compound & symmetry & theory & largest ωLO among the polar modes [1/cm] \\
\hline
Y2Ti4O11 & C2/c & r²SCAN & 851 \\